DFT results

formula & space group & case & theory & result \\
\hline
triclinic Al$_{2}$FeTe$_{6}$Zn & P1 & - & r2SCAN+rVV10 & largest atom-resolved magnetic moment 3.29 Bohr magnetons; saturation magnetic polarisation J$_{s}$ 0.00 T; absolute value of the spin polarization at E$_{F}$ 0.00 %; energy of the lowest non-ferromagnetic order relative to the ferromagnetic state -67 meV per magnetic atom \\
orthorhombic C$_{3}$FeTh$_{4}$ & Amm2 & - & r²SCAN & net magnetic moment μ 0.00 μB/atom \\
tetragonal CuO$_{3}$W & P$\bar{4}$ & - & r²SCAN & atomic volume 13.5 Å3/atom \\
orthorhombic AlBO$_{4}$V & Pnma & - & r2SCAN+U & atomic volume 9.1 Å3/atom \\
MnZn2 & I4/mmm & (107) surface & r²SCAN & work function φ 4.12 eV \\
NiCoSe4 & P2/m & - & r²SCAN & formation energy per atom -0.32 eV atom⁻¹ \\
BiMoO3 & P1 & - & r2SCAN+rVV10 & ρ 7.61 g/cm3; energy relative to competing phases 59 meV atom⁻¹; E$_{coh}$ per atom 5.14 eV atom⁻¹; total density of states (TDOS) at E$_{F}$ 0.22 per eV per atom \\
B2 HfOs(211) & - & - & r²SCAN & work function φ 3.59 eV \\